Calculated properties

formula; space group; system; method; remark; result; experiment
Mo2W; Fmmm; (001) face, film 13.3 angstroms in thickness; DFT-PBEsol; -; vacuum work function 4.62 eV; -
zinc-blende CdSe; F-43m; (110) surface, 12.9 Å film; HSE06@PBE; -; electron affinity (EA) 4.31 eV; CdSe (hexagonal, P63mc): electron affinity 4.95 eV
TlCu2LaBa2O7; Pmm2; neutral Cu vacancy (V_Cu), supercell size: 26 atoms; DFT-PBEsol; -; "average outward displacement of the defect's nearest neighbors 0.130 Å; maximum atomic displacement in the host lattice 0.188 Å"; -
In2TeSe; R3m; free-standing 2D crystal, layer number N = 1; r2SCAN+rVV10; doubtful; ionization potential 5.90 eV; -
PdPtGeSi; P21/m; -; PET-MAD-S 1.6 (machine-learned potential); -; "GH 60.24 GPa; Hill Young's modulus EH 158.1 GPa; isotropic Poisson ratio (VRH) 0.312; polycrystalline longitudinal sound velocity 4.549 km s⁻¹; aggregate shear-wave velocity VS 2.378 km s⁻¹; Debye characteristic temperature from elastic data 316.5 K"; -
Sn2Pt3PdTi4Si2; Cmm2; -; rSCAN; -; E_form -0.88 eV atom⁻¹; -
Pt2Mo-type Ni2V; Immm; (001) face, film 15.0 angstroms in thickness; WC; -; N(E) within ~0.2 eV of EF 1.085 states/eV per atom; -
NiPdSi2; Pmn21; (010) face, film 5.4 angstroms in thickness; PET-OMAD-S (machine-learned potential); -; surface energy per unit area 1.79 J/m²; -
MgSc2O4; Fd-3m; neutral O vacancy (V_O), 28-atom cell, chemical potentials of the pure elements; MACE-MPA-0 (machine-learned potential); -; defect formation energy 7.06 eV; -
NaCl-type caesium chloride; -; S dopant on a Cl site (S_Cl), on 1 of 16 sublattice sites; SevenNet-0+D3(BJ) (machine-learned potential); -; ΔE_sub 3.03 eV; -
LiPd2Sb; Fm-3m; (110) surface, 11.3 Å film; DFT-PBE; -; N(E) within ~0.2 eV of EF 0.424 states/eV per atom; -
Sc2CO; R-3m; (10-10) face, film 3.7 angstroms in thickness; DFT (LDA); -; vacuum work function 3.36 eV; -